Calculated properties

interstitial H in amorphous Ga-Zn oxide (Ga:Zn = 1:5), 150-atom sample no. 2 by HSE06 (relaxed in HSE06) + transition-state theory with r2SCAN prefactors (remark: a learned potential made the glass; the activation energy is too high, to judge by measurements) -> base-10 logarithm of the defect diffusivity in cm²/s at 100 °C in the +1 charge state -22.2, base-10 logarithm of the defect diffusivity in cm²/s at 200 °C in the +1 charge state -17.7, base-10 logarithm of the defect diffusivity in cm²/s at 300 °C in the +1 charge state -14.7, base-10 logarithm of the defect diffusivity in cm²/s at 400 °C in the +1 charge state -12.6
interstitial H in amorphous In-Ti oxide (In:Ti = 5:1), 155-atom sample no. 3 by DD-PBE0 + transition-state theory with r2SCAN prefactors (remark: a learned potential made the glass; the activation energy is too high, to judge by measurements on In-Ga-Zn oxides) -> base-10 logarithm of the defect diffusivity in cm²/s at 100 °C in the +1 charge state -19.2, base-10 logarithm of the defect diffusivity in cm²/s at 200 °C in the +1 charge state -15.5, base-10 logarithm of the defect diffusivity in cm²/s at 300 °C in the +1 charge state -13.2, base-10 logarithm of the defect diffusivity in cm²/s at 400 °C in the +1 charge state -11.5
oxygen vacancy (V_O) in amorphous indium zinc oxide with In:Zn = 1:1, model 2 (162 atoms/cell) by HISS + transition-state theory with r2SCAN prefactors (remark: a learned potential made the glass; not checked against measurements) -> common logarithm of the defect's effective diffusion coefficient in cm² s⁻¹, 100 °C, E_F = E_C, trapping at charge 0 included -23.9
an O vacancy in amorphous In-Ga-Zn oxide (In:Ga:Zn = 1:3:6), 154-atom sample no. 6 by HSE06 (relaxed in HSE06) + transition-state theory with r2SCAN prefactors (remark: a learned potential made the glass; not checked against measurements; corrected for the glass's own relaxation) -> base-10 logarithm of the defect diffusivity in cm²/s at 100 °C in the +2 charge state -21.4